Calculated properties

Compound, Space group, System, experimental value, Method, Remark, Result
Cr₃FeAl₄, P4/mmm, -, -, DFT-PBEsol, not the ground state, reflectance at 589 nm 51.50 %; refractive index at 589 nm 3.132; extinction coefficient at 589 nm 2.959; refractive index at 193 nm 2.679; extinction coefficient at 193 nm 2.143
ordered In₀.₂₅Sc₀.₇₅N, R3m, -, -, DFT-PBEsol, -, shear modulus (Hill average) 45.41 GPa; Young's modulus (Hill average) 123.4 GPa; elastic constant C11 228.1 GPa; elastic constant C12 116.5 GPa; elastic constant C13 96.99 GPa
MgCdZn₅O₇, R3m, -, -, mBEEF, doubtful: the differences between the cells may be largely numerical noise or rounding, volume 12.7 Å³ per atom
La₂TiZnAs₂O₂, P4̄m2, +0.75% uniaxial deformation along [100], -, DFT (r2SCAN), -, volume 19.3 Å³ per atom
Ag₂CuSn, P3m1, -, -, DFT (r2SCAN), -, lattice constant a 3.076 Å; lattice constant c 8.837 Å; density 9.126 g/cm³; mean distance to the nearest neighbour 2.738 Å
BaOsN3, Pmc21, on the lattice of BaFeN3, -, DFT (r2SCAN), -, density of states within about 0.2 eV of the Fermi level 0.250 states/eV per atom
Ta4RuAu, P4/mmm, -, -, rMS-RPBEl, -, volume 17.1 Å³ per atom
Pb4CdS3Se2, I4/mmm, +1.2% uniaxial strain along [001], -, vdW-DF2, -, calculated smallest direct gap 0.797 eV
RbLiHgSe₂, I4̄m2, -, -, DFT (r2SCAN), without LO-TO splitting, highest zone-center phonon 284 cm⁻¹
HgCdTeSe, P4/mmm, -, -, PET-OMat-S (machine-learned potential), without LO-TO splitting, highest zone-center phonon 124 cm⁻¹
Ir₇Co, Fm3̄m, -, -, HSE03, -, bulk modulus 349 GPa
MnO, R3̄m, "-3.6% biaxial strain parallel to (0001), zero out-of-plane strain", "unstrained MnO (NaCl type, rhombohedrally distorted, R-3m): ordered moment = 4.7 μB (for Mn)", DFT (r2SCAN), -, "highest zone-centre vibration of the computed cell 524.2 cm⁻¹; largest spin moment on one atom 4.405 μB; energy relative to the unstrained cell 38.18 meV/atom; mean in-plane stress, positive in tension -17.33 GPa"
W₃Pt, Pm3̄n, -, -, DFT-PBEsol, -, formation energy -0.01 eV per atom
HfSn₃S₆Se₂, P3m1, -, -, r2SCAN0, -, onset of strong absorption (10 per μm) 3.634 eV; reflectance at 589 nm 21.43 %; refractive index at 589 nm 2.724; extinction coefficient at 589 nm 0.000; refractive index at 193 nm 2.820; extinction coefficient at 193 nm 1.448
ordered In₀.₄Ga₀.₆P, Cm, -, -, PET-OMat-S (machine-learned potential), -, shear modulus (Hill average) 39.94 GPa; Young's modulus (Hill average) 100.1 GPa; Poisson's ratio (Hill average) 0.253; Vickers hardness (empirical estimate) 6.031 GPa; longitudinal speed of sound in a polycrystal 5.304 km/s; transverse speed of sound in a polycrystal 3.050 km/s
SrCd₆ZnAg₃, Amm2, at a pressure of 2 GPa, -, DFT (r2SCAN), -, longest distance from Cd to its first shell of neighbours 3.469 Å; change in volume -3.037 %